PET-OMAD-S (machine-learned potential) run on monoclinic NbWAsP₃ [Cm], +2.4% isotropic strain within the (001) plane finished: strain energy per atom = 15.15 meV per atom, mean in-plane normal stress in the tension-positive convention = 6.299 GPa